At the transition-state theory on ωB97M-V//r2SCAN+rVV10 level, the reaction Ga(C2H5)3(g) + H* → Ga(C2H5)2* + C2H6(g) (exchange with a surface group; the molecule's C atom bonds to the surface group's H atom, and the rest of the molecule stays on the surface) at a surface P atom on H-covered In0.5Ga0.5P(001)-2×2 (one hydrogen atom per dimer, 1.28 nm² surface cell) (remark: not checked against measurements; one random arrangement of the alloy) shows a log10[k(400 °C)/s⁻¹], starting from the adsorbed state of 3.6, a log10[k(550 °C)/s⁻¹], starting from the adsorbed state of 5.3 and a log10[k(700 °C)/s⁻¹], starting from the adsorbed state of 6.5.
At the r²SCAN level, the O_i–O_i pair in cubic O3Y2 (charge -2, C1 symmetry, local vibrational mode: the 2nd highest of 4) (remark: its lab check passed, but had no case like this; may lie within the host's longitudinal optical band) shows a harmonic frequency of 646 cm^-1, a harmonic vibrational wavenumber after ¹⁶O → ¹⁸O substitution of both defect O atoms of 640 cm^-1 and a harmonic wavenumber after ¹⁶O → ¹⁸O isotope substitution at an O site 2.59 Å from the defect O atom of 637 cm^-1.
According to harmonic transition-state theory on rev-vdW-DF2, the reaction HI* → H* + I* on Ir(111) precovered with 1.9 hfac per nm² (1.61 nm² cell, hfac: hexafluoroacetylacetonate) (remark: this method missed its lab check on clean surfaces' barriers; the saddle is mainly another motion than the bond's breaking) has a log10 k_fwd (s⁻¹) at 200 °C of 12.2, a log10 k_fwd (s⁻¹) at 300 °C of 12.3, a log10 k_fwd (s⁻¹) at 400 °C of 12.3 and a 300 °C reverse rate constant per site at unit coverages, log10(k/s⁻¹) of -0.6.
At the HSE06 on r2SCAN geometries level, a metal with a share of the trapped electrons at interstitial H (charge -1; with two electrons trapped on metals) in amorphous In-Zn-O with In:Zn = 1:3 (remark: such values missed their lab check, which had only other elements; a learned potential made the glass; most sites may ionize in a larger cell; most sites include a lasting rearrangement of the glass; most sites are probably less stable than at charge +1) shows a mean magnitude of the ¹¹⁵In quadrupolar coupling constant C_Q over the 3 sites coordinated by 5 O of 150 MHz.